Simulation summary

Task: estimate the GGA-PBEsol result for Al<sub>12</sub>W (space group Im-3, #204) (remark: doubtful).
Answer: N(E) within ~0.4 eV of E<sub>F</sub> 0.323 states/eV per atom

Task: estimate the PBEsol+SOC result for Cu<sub>Zn</sub> in ZnMg<sub>2</sub>SSe<sub>2</sub> (space group Cmc2<sub>1</sub>, #36) (1 in every 8 substituted).
Answer: net spin magnetic moment per cell 0.974 μB, maximum local spin moment 0.308 μB and maximum absolute m<sub>orb</sub> over all atomic sites 0.014 μB

Q: What does GGA-PBEsol give for Rh<sub>2</sub>Cr (space group I4/mmm, #139)?
A: The θ<sub>D</sub>^el is 523.6 K.

Task: estimate the AM05 result for ordered Sr<sub>2</sub>Mo<sub>0.5</sub>W<sub>0.5</sub>O<sub>4</sub> (space group Cmmm, #65).
Answer: calculated band gap 0.00 eV

Q: What does HISS give for the AlGa<sub>4</sub>N<sub>2</sub>As<sub>3</sub>(11-20) surface (space group R3m, #160) (film thickness 7.3 Å)?
A: The calculated band gap is 2.16 eV.

Q: What does HISS give for the Fe<sub>2</sub>Sr<sub>2</sub>BaO<sub>6</sub>(101) surface (space group I4/mmm, #139) (film thickness 3.8 Å) (remark: not the ground state)?
A: The magnetic moment per atom is 0.91 μ_B/atom.

Task: estimate the HISS result for neutral V<sub>Mo</sub> in Al<sub>2</sub>CuMo (space group P4/mmm, #123) (32-atom supercell).
Answer: N(E) within ~0.4 eV of E<sub>F</sub> 0.204 states/eV per atom, spin polarization near the Fermi level 19.28 % and maximum local spin moment 0.781 μB

Task: estimate the HSE result for neutral V<sub>Sc</sub> in CuScCaS<sub>2</sub>Te (space group Cmcm, #63) (36-atom supercell).
Answer: calculated maximum gap around the Fermi energy 1.038 eV and calculated occupied-unoccupied gap 0.000 eV

Q: What does r²SCAN give for neutral V<sub>Ir</sub> (site 1 of 3) in ordered YIr<sub>2</sub>Ge<sub>1.5</sub>Si<sub>0.5</sub> (space group P-4m2, #115) (30-atom cell, μ<sub>i</sub> = μ<sub>i</sub>(pure element))?
A: The defect formation energy is 1.53 eV.

Q: What does GGA-PBEsol give for the (100) surface of AgIn (space group P21/m) (13.0 Å film)?
A: The mean nearest-neighbour distance is 2.787 Å, the slab thickness d between the centres of the outermost atoms is 10.96 Å and the smallest interatomic separation is 2.760 Å.

Q: What does GGA-PBEsol give for the In<sub>2</sub>Au<sub>4</sub>MgCa(11-20) surface (space group R-3m, #166) (film thickness 9.5 Å)?
A: The surface formation energy is 0.78 J m-2.

Q: What does GGA-PBEsol give for Lu<sub>12</sub>AsPS<sub>8</sub> (space group Amm2, #38)?
A: The heat of formation is -1.70 eV/atom.

Task: estimate the HSE12 result for NiMoTiHf (space group P4mm, #99).
Answer: N(E) within ~0.4 eV of E<sub>F</sub> 0.550 states/eV per atom

Q: What does r²SCAN+rVV10 give for CoP<sub>2</sub>O<sub>7</sub> (space group C2, #5)?
A: The maximum local spin moment is 3.292 μB.

Q: What does GGA-PBEsol give for Sc<sub>La</sub> in Pt<sub>3</sub>RhLa<sub>2</sub>Si<sub>4</sub> (space group C222, #21) (1 in every 6 substituted)?
A: The N(E) within ~0.4 eV of E<sub>F</sub> is 0.509 states/eV per atom.

Task: estimate the HSE result for the (0001) surface of Na3ScBr6 (space group P-31c) (6.5 Å film).
Answer: calculated smallest direct gap 5.019 eV

Task: estimate the DFT-LDA result for P<sub>N</sub> in ZrLaN<sub>2</sub> (space group R-3m, #166) (1 in every 14 substituted).
Answer: N(E) within ~0.4 eV of E<sub>F</sub> 0.287 states/eV per atom

Q: What does r²SCAN+rVV10 give for HfNiSi (space group R-3m)?
A: The volume is 16.1 Å³/atom.

Q: What does r²SCAN+rVV10 give for I substituting for Te (3-fold site) in LaMnOTe2 (space group C2/m) (1 in 12) (remark: not the ground state; doubtful: the average over energy may be far from the value at the Fermi level itself, and can even change the other way)?
A: The spin polarization near the Fermi level is 68.69 %.

Task: estimate the r²SCAN+rVV10 result for a neutral Co vacancy (site 2 of 4) in TaNbW2Co8 (space group P3m1) (36-atom cell).
Answer: N(E) within ~0.4 eV of E<sub>F</sub> 1.044 states/eV per atom, spin polarization near the Fermi level -28.46 %, net spin magnetic moment per cell 39.82 μB and maximum local spin moment 1.754 μB

Task: estimate the SevenNet-0 (machine-learned potential) result for the Ga<sub>2</sub>Y<sub>2</sub>Se(11-20) surface (space group R-3m, #166) (film thickness 8.2 Å).
Answer: surface formation energy 0.85 J m-2

Task: estimate the PET-OMat-S (machine-learned potential) result for MgZn7S4Se4 (space group P3m1).
Answer: heat of formation -0.83 eV/atom

Task: estimate the HSE result for neutral V<sub>Hf</sub> (next to 12 Al, 1 Hf and 3 Sc) in Al<sub>8</sub>Hf<sub>3</sub>Sc (space group P3m1, #156) (36-atom cell, μ<sub>i</sub> = μ<sub>i</sub>(pure element)) (remark: doubtful: it includes the strain energy of another functional's geometry).
Answer: defect formation energy 2.32 eV

Q: What does DFT-LDA give for Sr<sub>Ba</sub> in BiAg<sub>2</sub>BaAs (space group P4/nmm, #129) (1 in every 8 substituted)?
A: The N(E) within ~0.4 eV of E<sub>F</sub> is 0.273 states/eV per atom.

Q: What does N12 give for the (100) surface of Li2RaSiS4 (space group I-42m) (16.5 Å film)?
A: The electron affinity (EA) is 2.78 eV.

Q: What does HSE give for the (100) surface of BeAg2SnTe4 (space group I-42m) (12.1 Å film)?
A: The calculated band gap is 1.14 eV.

Task: estimate the HSE result for the Sc<sub>5</sub>As<sub>4</sub>Se(110) surface (space group I4/m, #87) (film thickness 18.1 Å).
Answer: calculated band gap 0.00 eV

Task: estimate the HSE result for the Nb<sub>2</sub>TaTiN<sub>4</sub>(110) surface (space group P4mm, #99) (film thickness 4.3 Å).
Answer: calculated band gap 0.00 eV

Q: What does mTASK give for Co<sub>Zr</sub> in ZrGeO<sub>4</sub> (space group I4<sub>1</sub>/a, #88) (Co doping level: 25%)?
A: The net spin magnetic moment per cell is 4.998 μB and the maximum local spin moment is 3.234 μB.

Q: What does PBE0 give for Sc<sub>2</sub>S<sub>2</sub>Se (space group Immm, #71)?
A: The calculated maximum gap around the Fermi energy is 2.923 eV and the calculated occupied-unoccupied gap is 2.923 eV.

Task: estimate the r²SCAN result for Mg<sub>Nb</sub> in Cr3Si-type Nb<sub>3</sub>Si (1 in every 24 substituted).
Answer: energy of substitution 0.91 eV

Q: What does r²SCAN give for neutral V<sub>Ca</sub> (site 1 of 3) in MnCa<sub>5</sub>Se<sub>6</sub> (space group C2/m, #12) (36-atom supercell)?
A: The net spin magnetic moment per cell is 13 μB and the maximum local spin moment is 4.458 μB.